When wurtzite zinc sulphide is calculated with QSGW, the calculated widest DOS gap near the Fermi level E<sub>F</sub> is 4.235 eV and the calculated ε(lowest unoccupied) − ε(highest occupied) is 4.235 eV. In the lab, ZnS (P63mc) shows a band gap of 3.91 eV (2H, 2 K, gap at Gamma).